{"formula": "tetragonal Ge1 La1 N1 Pd1", "sg": "P4/nmm", "case": "O(N) defect, substitution level 1/8", "xc": "DFT-r2SCAN", "substitution energy [eV]": -2.38}
{"formula": "V5Pd", "sg": "C2/m", "case": "Cr substituting for V (site 2 of 3), 1 in 20", "xc": "DFT-HSE06", "substitution energy [eV]": 1.44}
{"formula": "monoclinic C8 Si5 Ti3", "sg": "Pm", "case": "Ge(C) defect (site 3 of 8), substitution level 1/16", "xc": "r²SCAN+rVV10", "remark": "doubtful: it includes the strain energy of another functional's geometry", "substitution energy [eV]": 3.72}
{"formula": "ilmenite magnesium titanium trioxide", "case": "Au(Mg) defect, substitution level 1/8", "xc": "DFT-HSE06", "remark": "doubtful: it includes the strain energy of another functional's geometry", "substitution energy [eV]": 8.00}
{"formula": "tetragonal Au1 Cu2 Pd5", "sg": "I4/mmm", "case": "Ag(Cu) defect, substitution level 1/8", "xc": "DFT-PBEsol", "substitution energy [eV]": 0.19}
{"formula": "trigonal Si3 Y4 Zr1", "sg": "P-31m", "case": "Nb(Zr) defect, substitution level 1/4", "xc": "DFT-r2SCAN", "substitution energy [eV]": 0.60}
{"formula": "monoclinic Ga3 N1 P1 Sb1", "sg": "C2", "case": "Se(Sb) defect, substitution level 1/5", "xc": "DFT-r2SCAN", "substitution energy [eV]": -1.42}
{"formula": "alpha-SnO", "sg": "P4/nmm", "case": "Pb substituting for Sn, 1 in 16", "xc": "DFT-HSE06", "remark": "doubtful: it includes the strain energy of another functional's geometry", "substitution energy [eV]": 0.20}
{"formula": "orthorhombic Ba2 Ga3 Si1", "sg": "Fmmm", "case": "Al(Si) defect, substitution level 1/4", "xc": "DFT-r2SCAN", "substitution energy [eV]": 0.50}
{"formula": "hexagonal Au1 C2 Nb4 Si1", "sg": "P-6m2", "case": "P(C) defect, substitution level 1/8", "xc": "rMS-RPBEl", "remark": "doubtful: it includes the strain energy of another functional's geometry", "substitution energy [eV]": 1.17}
{"formula": "Ni2GeO4", "sg": "I41/amd", "case": "Fe substituting for Ni, 1 in 8", "xc": "DFT-r2SCAN", "substitution energy [eV]": -0.16}
{"formula": "monoclinic N1 Zr6", "sg": "C2/m", "case": "As(N) defect, substitution level 1/4", "xc": "MACE-MPA-0 (machine-learned potential)", "substitution energy [eV]": 3.33}